Computed values

DFT (LDA) run on InLiTe2 (No. 164) finished: Voigt–Reuss–Hill shear modulus = 15.44 GPa, VRH Young's modulus = 40.95 GPa, elastic stiffness coefficient c11 = 70.83 GPa, elastic stiffness coefficient c12 = 34.28 GPa, elastic stiffness coefficient c13 = 24.24 GPa, elastic stiffness coefficient c33 = 52.94 GPa
DFT (LDA) run on ZrAg3Y3Te8 (No. 166) finished: theoretical minimum direct band gap = 0.475 eV